a free-standing (100) film of 8 cation layers cut from polar orthorhombic (Pmn21) HfO2, indexed on a 3.4 × 5.1 × 3.8 Å cell, with 2 H2O taken up on each face per 39 Å² cell; r2SCAN+rVV10 (remark: not checked against measurements); surface stress along the cell's 5.13 Å edge (positive if tensile): -1.19 N/m; surface stress perpendicular to the cell's 5.13 Å edge (positive if tensile): 2.00 N/m; magnitude of the shear surface stress along the cell's 5.13 Å edge: 0.02 N/m